DFT results

Ba2Ni2Cu in R-3m; r2SCAN+rVV10; E_f: 0.00 eV atom⁻¹
Sc3Rh4Cu in R-3m; r²SCAN; E_f: -0.84 eV atom⁻¹
Na2Sc2TcO6 in C2/m; r²SCAN; E_f: -2.71 eV atom⁻¹
Sr2Ag4GaSn3 in P-4m2; r²SCAN; E_f: -0.34 eV atom⁻¹
NbAgZn6 in P4/mmm; r²SCAN; E_f: -0.06 eV atom⁻¹
VP4O12 in P21; r2SCAN+U; E_f: -2.34 eV atom⁻¹
Sr2Au3InSn4 in P-4m2; r²SCAN; E_f: -0.55 eV atom⁻¹
Rb3K4AgF8 in C2/m; r²SCAN; E_f: -2.66 eV atom⁻¹